{"compound": "Hf3ZrTi2N6", "space_group": "P-1", "method": "DFT-r2SCAN", "lattice constant a [Å]": 3.152, "lattice constant b [Å]": 5.446, "lattice constant c [Å]": 8.325}
{"compound": "ordered Sn0.8Ge0.2Se0.2Te0.8", "space_group": "#8", "method": "DFT-PBEsol", "lattice constant a [Å]": 7.513, "lattice constant b [Å]": 4.338, "lattice constant c [Å]": 18.06}